Computed values

DFT (r2SCAN) predicts that CsCoScTe3 in Cmcm has a mean local plus induced spin moment per Co atom of 2.73 μ_B. r2SCAN+U+rVV10 predicts that RbMnICl2 in P2_1/m has a mean local plus induced spin moment per Mn atom of 5 μ_B.